When cubic ZnS (F-43m) with Cl on 6.25% of the S sites (1.6×10²¹ cm⁻³) (periodic array of neutral dopants, at the undoped r2SCAN lattice, no spin-orbit coupling) is calculated with r²SCAN (remark: not checked against measurements), the free electrons per dopant is 1. When In_Zn-doped MgZnO2 (Pmc21) at 6.25% site fraction, 1.3×10²¹ In/cm³ (ordered alloy, periodic array of neutral dopants, at the undoped r2SCAN lattice, no spin-orbit coupling) is calculated with LAK on r²SCAN geometries (remark: not checked against measurements), the free electrons per dopant is 1. We ran HSE06 on r²SCAN geometries on AlP (F-43m) with S on 1.56% of the P sites (3.8×10²⁰ cm⁻³) (periodic array of neutral dopants, at the undoped r2SCAN lattice, no spin-orbit coupling) (remark: not checked against measurements) and found that its free electrons per dopant is 1 and its calculated band gap E_g of the undoped host is 2.286 eV. When InN (space group P63mc) with 1.39% Si occupancy of the In sites (4.5×10²⁰ Si atoms per cm³) (periodic array of neutral dopants, at the undoped r2SCAN lattice, no spin-orbit coupling) is calculated with r²SCAN (remark: not checked against measurements), the free electrons per dopant is 1. We ran HSE06 on r²SCAN geometries on BP (F-43m) with 3.12% of the B atoms replaced by C (1.3×10²¹ cm⁻³) (periodic array of neutral dopants, at the undoped r2SCAN lattice, no spin-orbit coupling) (remark: not checked against measurements) and found that its free electrons per dopant is 1 and its calculated band gap E_g of the undoped host is 1.963 eV. When ZnO (P63mc) with Bi on 2.78% of the Zn sites (1.2×10²¹ cm⁻³) (periodic array of neutral dopants, at the undoped r2SCAN lattice, no spin-orbit coupling) is calculated with LAK on r²SCAN geometries (remark: not checked against measurements; one dopant per cell can't show mixed charge states), the free electrons per dopant is 1. When α-Ga2O3 (R-3c) with Cl at 4.17% of the O positions and a dopant density of 2.6 × 10²¹ /cm³ (periodic array of neutral dopants, at the undoped r2SCAN lattice, no spin-orbit coupling) is calculated with r²SCAN (remark: not checked against measurements), the free electrons per dopant is 1. We ran TASK on r²SCAN+rVV10 geometries on γ-InSe:Br (R3m) with 2% of Se replaced by Br (3.4 × 10^20 cm^-3) (bulk layered crystal, periodic array of neutral dopants, site beside 3 In (in its layer's upper half, along z), at the undoped r2SCAN+rVV10 lattice, site symmetry 3m, no spin-orbit coupling) (remark: not checked against measurements; another form is close in energy, and other methods may prefer it) and found that its free electrons per dopant is 1. We ran LAK on r²SCAN geometries on α-Ga2O3 (R-3c) with Nb on 1.56% of the Ga sites (6.5×10²⁰ cm⁻³) (periodic array of neutral dopants, at the undoped r2SCAN lattice, no spin-orbit coupling) (remark: not checked against measurements; one dopant per cell can't show mixed charge states; dopant states pin the Fermi level, so the carrier count is an estimate) and found that its free electrons per dopant is 0.03. We ran TASK on r²SCAN geometries on yttrium-doped c-SrTiO3 (Pm-3m) (Y on 12.5% of Sr sites, 2.1×10²¹ Y atoms per cm³) (periodic array of neutral dopants, at the undoped r2SCAN lattice, no spin-orbit coupling) (remark: not checked against measurements; forms that distort the whole host were lower) and found that its free electrons per dopant is 1. We ran TASK on r²SCAN geometries on antimony-doped anatase TiO2 (I41/amd), 6.25% Ti-site substitution, 1.8×10²¹ cm⁻³ (periodic array of neutral dopants, at the undoped r2SCAN lattice, no spin-orbit coupling) (remark: not checked against measurements) and found that its free electrons per dopant is 1. When CdTe (F-43m) with Br on 1.56% of the Te sites (2.3×10²⁰ cm⁻³) (periodic array of neutral dopants, at the undoped r2SCAN+rVV10 lattice, no spin-orbit coupling) is calculated with LAK on r²SCAN geometries (remark: not checked against measurements), the free electrons per dopant is 1.